DFT results

Q: What does GGA-PBEsol give for Zr2Y3CaN6 (C2/m)?
A: The elastic Debye temperature is 667.2 K.

Q: What does SevenNet-0 (machine-learned potential) give for Pd5Ti2 (C2/c)?
A: The energy of formation is -0.63 eV/atom.

Task: estimate the HSE03 result for neutral Ga_Zn (site 1 of 3) in Ga3Zn4Ba2Ge (C222) (supercell of 30 atoms).
Answer: density of states within about 0.4 eV of the Fermi level 0.364 states/eV per atom

Task: estimate the EAM (force field) result for Ti5Co4Al (P4/mmm) (remark: doubtful: it relaxed to a cell whose proportions differ from the given one's by over 8%).
Answer: shear modulus (Hill average) 38.86 GPa, Young's modulus (Hill average) 105.1 GPa, elastic constant C11 165.0 GPa, elastic constant C12 75.41 GPa, elastic constant C13 113.3 GPa and elastic constant C33 136.6 GPa

Task: estimate the DFT-LDA result for a freestanding sheet of MoSnPtS6 (P312) (2-layer).
Answer: theoretical smallest direct gap 0.372 eV

Q: What does r²SCAN give for UNCl (P4/nmm) (remark: doubtful: it includes the strain energy of another functional's geometry)?
A: The energy of formation is -2.01 eV/atom.

Q: What does rev-vdW-DF2 give for a freestanding sheet of SnHfS4 (P21/m) (1 monolayer)?
A: The cleavage energy is 0.29 J/m2.

Q: What does HSE give for the Ag3PdLa4(110) surface (P4/mmm) (13.2 Å slab)?
A: The theoretical band gap is 0.00 eV.

Q: What does vdW-DF-cx give for Y_Te (3-fold site) in beta-As2Te3 (1-in-21 replacement)?
A: The theoretical widest gap near the Fermi level is 0.351 eV and the theoretical gap between filled and empty levels is 0.000 eV.
When undoped As2Te3 (C2/m) is measured, the band gap is 1.0 eV (298 K).

Task: estimate the GGA-PBEsol result for ScGaAlInN4 (Pm).
Answer: static permittivity 11.4

Task: estimate the DFT-LDA result for neutral In_Ga (site 1 of 3) in Ga5InP6 (P2) (24-atom host supercell, chemical potentials taken from the elemental phases) (remark: doubtful: it includes the strain energy of another functional's geometry).
Answer: defect formation energy 0.49 eV

Q: What does r2SCAN+SOC give for Sn6Ir2CuRh3Ba3 (F222)?
A: The density of states within about 0.4 eV of the Fermi level is 0.499 states/eV per atom.

Task: estimate the GGA-PBEsol result for neutral B_i in In4Pd4Mg5 (P-1) (supercell of 26 atoms).
Answer: density of states within about 0.4 eV of the Fermi level 0.325 states/eV per atom

Task: estimate the HSE result for the Ni2FeNb(100) surface (I4/mmm) (3.6 Å slab) (remark: doubtful: it includes the strain energy of another functional's geometry).
Answer: surface energy 2.28 J/m2

Q: What does sX-LDA give for Se substituting for Br in a sheet of ScBr3 (4.17% Se)?
A: The ionization energy is 7.61 eV.

Q: What does r²SCAN give for the LaOH(11-20) surface (R-3m) (6.0 Å slab)?
A: The electron affinity is 1.04 eV.

Task: estimate the AM05 result for Ti_Co in GaCoMn2 (F-43m) (12.5% Ti-doped) (remark: doubtful).
Answer: density of states within about 0.4 eV of the Fermi level 1.053 states/eV per atom, spin polarisation near the Fermi level -20.55 %, net spin moment of the cell 55.57 μB and largest spin moment on one atom 3.133 μB

Task: estimate the DFT-LDA result for Zn2AgSc (Fm-3m).
Answer: density of states within about 0.2 eV of the Fermi level 0.387 states/eV per atom and mean Fermi velocity 5.783 10⁵ m/s

Task: estimate the MACE-MPA-0 (machine-learned potential) result for Zr_Ta in Al2Mo4WTa (R-3m) (1-in-4 replacement).
Answer: substitution energy 0.63 eV

Task: estimate the HSE result for a neutral O vacancy in HfSiO4 (I41/amd) (36-atom cell).
Answer: theoretical widest gap near the Fermi level 4.280 eV and theoretical gap between filled and empty levels 4.280 eV
When undoped HfSiO4 (amorphous) is measured, the band gap is 6.0 eV.

Q: What does r²SCAN give for Pd_Co in CoY2MgC (P4/mmm) (16.7% Pd-doped)?
A: The lattice constant a is 5.075 Å, the lattice constant c is 3.712 Å, the mean distance from the doped site to its 2 nearest neighbours is 2.028 Å and the change in volume per atom is 1.413 %.

Task: estimate the OFR2 result for Al5Ni2CoRu2 (P4mm).
Answer: density of states within about 0.2 eV of the Fermi level 0.389 states/eV per atom

Task: estimate the BEEF-vdW result for Rh5Ta4 (I4/mmm).
Answer: density of states within about 0.2 eV of the Fermi level 0.875 states/eV per atom

Q: What does GGA-PBEsol give for the (110) surface of RbKNaSb (F-43m) (8.6 Å film)?
A: The surface energy is 0.29 J/m2.